Computed values

Within PBEsol, In<sub>2</sub>YAl<sub>3</sub>N<sub>6</sub> (indium yttrium aluminum nitride) (Cm) (-1% biaxial strain in the (001) plane) is found to have an electron effective mass of 0.22 electron masses.
Within PBE, chalcopyrite ZnSiAs2 (I-42d) is found to have an electron effective mass of 0.06 electron masses.
Within rSCAN, LuInTa<sub>2</sub>O<sub>8</sub> (lutetium indium tantalum oxide) (P2) (-1.5% biaxial strain in the (001) plane) is found to have an electron effective mass of 2.01 electron masses.
ScTaO4 (Pmn21) was studied in PBEsol, where its electron effective mass equals 0.87 electron masses.
4H-SiC (P63mc) (+3% biaxial strain in the (0001) plane) was studied in PBEsol+D3, where its electron effective mass equals 0.33 electron masses. Experiment gives unstrained SiC (4H, P63mc) an electron mass of 0.4 m_e (per valley with 3 valleys, used for Richardson constant on (0001)).
Within r²SCAN, Sr2ZrTiO6 (Fm-3m) (-1% biaxial strain in the (111) plane) is found to have an electron effective mass of 0.62 electron masses.
Within PBE+D3(BJ), Sb<sub>2</sub>Te<sub>3</sub> (Pnma) (+2.4% uniaxial strain along [001], other dimensions held) is found to have an electron effective mass of 0.21 electron masses.
Within optB88-vdW, α-Bi2SeO5 (Aem2) (+1% uniaxial strain along [001]) is found to have an electron effective mass of 0.60 electron masses.
ordered CsPbBr<sub>1.5</sub>I<sub>1.5</sub> (Cmmm) (-0.75% biaxial strain in the (010) plane) was studied in PBEsol, where its electron effective mass equals 0.16 electron masses.
Mg<sub>2</sub>CdZn<sub>3</sub>O<sub>6</sub> (magnesium cadmium zinc oxide) (Cm) (-2.25% uniaxial strain along [001], other dimensions held) was studied in PBEsol, where its electron effective mass equals 0.21 electron masses.
Within PBE, YTaO4 (P-4m2) (remark: doubtful) is found to have an electron effective mass of 0.71 electron masses.
Within GLLB-SC, ordered Hf<sub>0.5</sub>Zr<sub>0.5</sub>O<sub>2</sub> (P4/nbm) (on the lattice of HfTiO4) is found to have an electron effective mass of 0.86 electron masses.
ordered Cs<sub>0.5</sub>Rb<sub>0.5</sub>GeCl<sub>3</sub> (Pm) (+0.8% uniaxial strain along [100]) was studied in revPBE+D3(BJ), where its electron effective mass equals 1.40 electron masses.
ordered In<sub>0.75</sub>Ga<sub>0.25</sub>Se<sub>0.5</sub>S<sub>0.5</sub> (R3m) was studied in PBE+D3(BJ), where its electron effective mass equals 0.11 electron masses.
ordered In<sub>0.5</sub>Ga<sub>0.5</sub>AlO<sub>3</sub> (R3) (+0.75% biaxial strain in the (0001) plane) was studied in PBEsol, where its electron effective mass equals 0.29 electron masses.
ordered Sc<sub>0.8</sub>In<sub>0.2</sub>N (C2/m) was studied in WC, where its electron effective mass equals 0.40 electron masses.